First-principles data

We ran DFT-PBE on a neutral nitrogen-site vacancy (V_N) (next to 2 Ge and 1 Sn) in rhombohedral Sn3Ge3N8 in R3 (28-atom simulation cell) (remark: doubtful: the moment doesn't fit the electron count, so bands are partly filled on this k-mesh) and found that its theoretical largest spacing between adjacent energy levels near the Fermi level is 0.454 eV and its theoretical occupied-unoccupied gap is 0.000 eV.
We ran MS2 on boron on the silicon site (B_Si) in orthorhombic Si2N2O in Cmc2_1 (sublattice concentration 1/12) and found that its cell spin magnetic moment is 1 μ_B and its largest atomic spin magnetic moment is 0.317 μ_B.